Relaxed structures from a DFT study of Re on Mg's site in MgO (Fm-3m)

They can include metastable forms, forms that only their symmetry keeps from distorting, and reference structures, such as a clean host or a free molecule. Many lattices were held, and may come from another functional. Learned potentials proposed many of the starting structures, and made any amorphous part.

A supercell with the defect (79 Mg, 80 O and 1 Re atoms, charge +2, net moment 3 μB), relaxed in HSE06:
160
Lattice="4.2038 8.4076 -8.4076 8.4076 8.4076 4.2038 8.4076 -8.4076 4.2038" pbc="T T T"
Mg 4.203 6.255 -6.256
O 6.291 6.319 -6.32
Mg 6.354 8.408 -6.257
O 8.412 2.091 -4.204
Mg 10.46 2.152 -4.204
O 2.102 4.204 -4.204
Mg 4.203 4.195 -4.194
O 6.302 4.205 -4.207
Mg 8.398 4.213 -4.205
O 10.521 4.2 -4.205
O 4.203 6.316 -4.208
Mg 6.309 6.301 -4.195
O 8.404 6.307 -4.21
Mg 10.508 6.315 -4.205
O 6.292 8.408 -4.21
Mg 8.416 8.408 -4.198
O 10.507 8.408 -4.208
O 8.404 10.508 -4.21
Mg 10.508 10.501 -4.205
O 10.52 12.615 -4.205
O 12.611 0 -2.164
Mg 6.306 0 -2.102
O 8.414 0 -2.116
Mg 10.461 0 -2.053
O 2.088 2.089 -2.087
Mg 4.213 2.107 -2.105
O 6.306 2.101 -2.102
Mg 8.399 2.107 -2.099
O 10.524 2.089 -2.116
O 14.699 2.089 -2.116
Mg 12.611 2.152 -2.052
O 4.201 4.202 -2.098
Mg 6.306 4.204 -2.102
O 8.411 4.202 -2.106
Mg 10.505 4.214 -2.098
O 12.61 4.2 -2.113
Mg 14.717 4.214 -2.097
O 6.306 6.307 -2.102
Mg 8.408 6.303 -2.11
O 10.508 6.306 -2.103
Mg 12.61 6.315 -2.101
O 14.712 6.306 -2.1
Mg 6.306 8.408 -2.102
O 8.405 8.408 -2.111
Mg 10.513 8.408 -2.111
O 12.607 8.408 -2.1
Mg 14.705 8.407 -2.105
O 16.821 8.408 -2.088
Mg 8.408 10.512 -2.11
O 10.507 10.509 -2.103
Mg 12.61 10.501 -2.101
O 14.712 10.509 -2.1
Mg 10.505 12.601 -2.099
O 12.61 12.615 -2.113
Mg 14.716 12.601 -2.097
Mg 8.408 8.408 -0.054
Mg 6.313 -2.104 0
O 8.413 -2.101 -0.004
Mg 10.505 -2.106 0.01
Re 0 0 0
O 2.039 0 0
Mg 4.258 0 0.001
O 6.315 0 -0.002
Mg 8.402 0 0.009
O 10.523 0 -0.005
O 4.2 2.091 0.001
Mg 6.314 2.105 0
O 8.414 2.101 -0.004
Mg 10.505 2.106 0.01
O 12.611 2.091 -0.004
Mg 14.716 2.107 0.009
Mg 2.151 2.152 0.001
Mg 4.213 4.213 0.001
O 6.31 4.205 0.003
Mg 8.408 4.195 -0.009
O 10.509 4.204 0
Mg 12.61 4.213 0.009
O 14.709 4.202 -0.003
Mg 16.806 4.195 -0.001
Mg 6.303 6.301 -0.009
O 8.408 6.316 0.004
Mg 10.514 6.301 -0.01
O 12.605 6.307 0.004
Mg 14.705 6.303 0
O 16.819 6.316 -0.001
Mg 18.868 6.255 -0.001
O 10.496 8.408 0.005
Mg 12.617 8.408 -0.009
O 14.704 8.408 0.002
Mg 16.761 8.408 -0.001
O 18.98 8.407 0
Mg 10.514 10.514 -0.01
O 12.606 10.508 0.004
Mg 14.705 10.512 0
Mg 12.611 0 0.054
O 4.204 -4.204 2.102
Mg 6.303 -4.193 2.097
O 8.409 -4.208 2.113
Mg 10.514 -4.193 2.099
Mg 4.213 -2.106 2.106
O 6.307 -2.102 2.1
Mg 8.409 -2.093 2.101
O 10.512 -2.102 2.103
Mg 12.612 -2.104 2.11
O 4.198 0 2.088
Mg 6.314 0 2.105
O 8.412 0 2.1
Mg 10.506 0 2.111
O 12.614 0 2.111
Mg 4.214 2.106 2.106
O 6.307 2.102 2.1
Mg 8.409 2.093 2.101
O 10.512 2.102 2.103
Mg 12.611 2.104 2.11
O 14.713 2.101 2.102
O 4.204 4.204 2.102
Mg 6.302 4.193 2.097
O 8.409 4.208 2.113
Mg 10.515 4.193 2.099
O 12.609 4.205 2.106
Mg 14.713 4.204 2.102
O 16.818 4.205 2.098
O 6.32 6.319 2.116
Mg 8.408 6.255 2.053
O 10.495 6.319 2.116
Mg 12.62 6.301 2.099
O 14.713 6.307 2.102
Mg 16.806 6.301 2.105
O 18.931 6.319 2.088
Mg 10.559 8.408 2.053
O 12.605 8.408 2.116
O 8.408 8.408 2.165
O 8.408 -6.368 4.204
O 10.499 -4.208 4.205
Mg 8.408 -4.148 4.204
O 8.408 -2.094 4.204
Mg 10.511 -2.093 4.205
O 12.615 -2.101 4.21
Mg 8.408 0 4.204
O 10.512 0 4.208
Mg 12.602 0 4.198
O 14.727 0 4.21
O 8.408 2.094 4.204
Mg 10.511 2.093 4.205
O 12.615 2.101 4.21
Mg 14.71 2.107 4.195
O 16.816 2.091 4.208
Mg 8.407 4.148 4.204
O 10.498 4.208 4.205
Mg 12.62 4.195 4.205
O 14.717 4.202 4.207
Mg 16.816 4.213 4.195
Mg 10.559 6.255 4.204
O 12.607 6.316 4.204
O 8.408 6.368 4.204
Mg 12.602 -2.106 6.302
Mg 14.665 0 6.257
Mg 12.602 2.106 6.302
O 14.728 2.089 6.32
Mg 16.816 2.153 6.256
